First-principles data

PBE0-D3(BJ)//ωB97X-D3(BJ) predicts that an intermediate of the gas-phase protolysis AlCl3 + N2H4 → Al(NH2NH)Cl2 + HCl (singlet, whose only reacting bonds are the old H-N and the new Al-N, off the path) (remark: not checked against measurements) has an enthalpy minus the summed enthalpies of the isolated reactants, all at 298 K of -4.6 kJ/mol.
r²SCAN+rVV10 gives one Cu atom on free-standing pristine monolayer 1T-ZrS2 (where it lands) (remark: this method missed its lab check) a magnitude of z relative to the sheet midplane of 1.91 Å.
transition-state theory on r²SCAN+rVV10 gives the reaction Al-O + NH3 → Al-NH2 + H-O of one molecule with one Al-O bond in a-Zr2Al2O7 (for cleavage of one 1.79 Å bond chosen for its low final-state energy, with attack on Al bound to 4 O and the leaving O bridging 2 Al and 1 Zr at 112° and 135° to the cleaved bond) (remark: not checked against measurements; a learned potential made the glass; other bonds change too; includes the molecule's move from another atom, where it may react more easily; rough, as the saddle's unstable mode wasn't resolved; the attacked bond doesn't fully break; no tunnelling or back reaction) a log₁₀ A (pre-exponential factor A in s⁻¹, with zero-point correction, 25 °C) of 15.2, a log₁₀ A (pre-exponential factor A in s⁻¹, with zero-point correction, 400 °C) of 14.2 and a log₁₀ A (pre-exponential factor A in s⁻¹, with zero-point correction, 900 °C) of 14.0.
PBEsol + Boltzmann transport with a constant relaxation time gives LaPdCd (space group No. 189) (r²SCAN geometry) (remark: the same calculation in r2SCAN missed its lab check on Hall coefficients for a constant mean free path) an ordinary RH (B ∥ a, B → 0, 295 K) of -3.90 ×10⁻¹⁰ m³/C, a RH (ordinary, B → 0, B ∥ c, T = 295 K, negative if electron-like) of -1.95 ×10⁻¹⁰ m³/C and an ordinary Hall coefficient R0 in the weak-field limit at 295 K, averaged over directions (negative for electron-like carriers) of -3.25 ×10⁻¹⁰ m³/C.
r2SCAN meta-GGA predicts that Rh (space group No. 225) (pulled along [100] under a steady isostatic pressure of 8 GPa, otherwise free to deform, stress and strain zeroed after pressurization) (remark: run without spin, though a magnetic state lies lower at the highest stress; past the first instability in r2SCAN) has an enthalpy per atom at 27.5% tensile strain relative to zero strain of 631.2 meV atom⁻¹, an enthalpy per atom at 30% tensile strain relative to zero strain of 708.9 meV atom⁻¹, an enthalpy per atom at 32.5% tensile strain relative to zero strain of 786.5 meV atom⁻¹, an enthalpy per atom at 35% tensile strain relative to zero strain of 863.7 meV atom⁻¹, an enthalpy per atom at 37.5% tensile strain relative to zero strain of 939.8 meV atom⁻¹ and an enthalpy per atom at 40% tensile strain relative to zero strain of 1014.3 meV atom⁻¹.
harmonic transition-state theory on r²SCAN+rVV10//rev-vdW-DF2 predicts that the reaction between adsorbed H2O and one oxygen adatom giving 2 surface-bound OH species on the silicon-terminated (111) face of CoSi2 (remark: the same calculation in rev-vdW-DF2 missed its lab check on barriers; a lower minimum than the products' lies just after the saddle; no saddle, as the path falls straight to the products) has a log10 of the reverse rate constant in s⁻¹ at 300 °C, per site at unit coverages of 2.8.
r²SCAN+rVV10 predicts that polar orthorhombic (Pca21) HfO2 with Ti on 12.5% of the cation sites (stress-free, one quasi-random Hf28Ti4O64 cell, uniform polarization reversal through the tetragonal structure) (remark: the tetragonal structure is distorted) has a mean displacement of the anion sublattice relative to the cation sublattice of 0.566 Å and an effective charge per anion over the polarization reversal path of -1.96 e.
HISS gives O-site Se (Se_{O}) in monoclinic HfO2 (O site type: 3 × Hf at mean 2.08 Å, spin polarization 0 μB at q = +2 and 1 μB at q = +1) (remark: it has rearranged away from the named sites; one charge is never the lowest (negative U); such barriers missed their lab check, and real ones can be far lower) a Marcus barrier for electron capture in charge state +2 of 0.17 eV.
HISS predicts that F_i in a-Ga-Zn-O (Ga:Zn = 1:5) (fluoride site at q = -1, F–Zn bond lengths 1.98, 2.14 and 2.49 Å, EF at the CBM, referenced to ½F2) (remark: a learned potential made the glass; not checked against measurements; one site in one model) has a formation energy in charge state -1 of -4.28 eV.
DD-RSH-CAM predicts that As-site Ru (Ru_{As}) in monoclinic As2Se3 (space group No. 14) (4e Wyckoff site, 3 Se neighbours, mean distance 2.42 Å) (remark: this charge state isn't settled) has a nearest-neighbor Ru-Se distance (charge state +1) of 2.31 Å, an off-centre displacement of the Ru atom at charge +1 of 0.33 Å, a nearest-neighbor Ru-Se distance (charge state 0) of 2.34 Å, an off-centre displacement of the Ru atom at charge 0 of 0.33 Å, a nearest-neighbor Ru-Se distance (charge state -1) of 2.39 Å and an off-centre displacement of the Ru atom at charge -1 of 0.45 Å.
r²SCAN+rVV10 predicts that wurtzite GaN with Ca on 16.7% of the cation sites and Si on 16.7% of the cation sites ((0001) film at -2% biaxial strain, one quasi-random Ga32Ca8Si8N48 cell) has a cell volume per cation of 22.94 Å^3, a ratio of lattice constants c/a of 1.665, an average internal parameter u of 0.3744 and a σ∥ (mean in-plane stress, tensile positive) of -7.3 GPa.
r2SCAN meta-GGA predicts that Pt (space group No. 225) (pure shear stress on the (111) plane in the [1-10] direction) (remark: not checked against measurements; a lower, probably false magnetic state was set aside; so low a stress is rough, and there may be a later peak; sensitive to the electronic smearing) has an engineering shear strain γ at the ideal shear strength of 4.4 %.